[r²SCAN+rVV10] ZrLiKTe3 (P21/m): abs(C_Q) for Li = 0.020 MHz, frequency of the uppermost Li NQR line = 0.010 MHz, zz component of the Zr electric-field-gradient tensor in its principal axis system = -3.19 ×10²¹ V/m², quadrupole asymmetry parameter for zirconium = 0.11, abs(C_Q) for Zr = 13.6 MHz, frequency of the uppermost Zr NQR line = 4.06 MHz